First-principles data

1. germanium selenide (GeSe), two-dimensional crystal, bilayer, 0° twist, Ge atop Ge: r2SCAN (remark: doubtful) ionization potential 5.83 eV
2. Ge2Ni2PdRuSi2 [Pm, #6], SL with (m, n) = (2, 2): PBE volume 14.0 Å³/atom
3. Cl8HfSn [P-1, #2], SL with (m, n) = (2, 2): r2SCAN (remark: doubtful) hole mass (harmonic mean over directions) 2.026 m_e
4. CrNbP4Ta2 [Pmm2, #25], SL with (m, n) = (1, 1): PBEsol density of states within about 0.4 eV of the Fermi level 0.407 states/eV per atom